{"formula": "rhombohedral Sc2ZrN2", "sg": "No. 166", "xc": "HSE06", "remark": "doubtful: it includes the strain energy of another functional's geometry", "ΔEf [eV/atom]": -1.6}
{"formula": "TiSi3O8", "sg": "P3m1", "xc": "rigid-ion Morse (force field)", "volume per atom [Å^3/atom]": 18}
{"formula": "rhombohedral Rh4SiP", "sg": "No. 166", "xc": "r2SCAN", "lattice constant a [Å]": 3.923, "lattice parameter c [Å]": 19.11}
{"formula": "monoclinic Ga3Al2N2Sb3", "sg": "No. 8", "xc": "LDA", "volume per atom [Å^3/atom]": 20}